r²SCAN+rVV10 predicts that tetrakis(dimethylamido)hafnium adsorbed on a full inhibitor layer of butylamine (bound by BuNH2 → C4H10N* + ½ H2; 2.5 per nm²), less one molecule per cell, on bare Ru(0001) slab (slab cell with a surface area of 1.57 nm²) has a closest approach of the molecule's Hf to any surface Ru atom of 2.98 Å, a closest approach of the molecule's N to any surface Ru atom of 2.18 Å, a Δz of the precursor's Hf from the undisturbed layer's top heavy atom, positive above it of -1.6 Å and an adsorbate net charge from Bader analysis of -0.04 e.